- zinc-blende ZnSe (F-43m, cubic), rhodium atom occupying a zinc lattice site: DD-RSH-CAM r_min(Rh–Se), charge state q = +1 2.41 Å, Δr(Rh) from the lattice site, q = +1 0.02 Å, r_min(Rh–Se), charge state q = 0 2.48 Å, Δr(Rh) from the lattice site, q = 0 0.04 Å, r_min(Rh–Se), charge state q = -1 2.47 Å, Δr(Rh) from the lattice site, q = -1 0.30 Å